Simulation summary

* Zr2CoAs4 (P-4m2): PBEsol+DMFT calculated energy gap 0.00 eV
* Y$_2$Ru$_3$Pt (R$\bar{3}$m): r²SCAN calculated energy gap 0.00 eV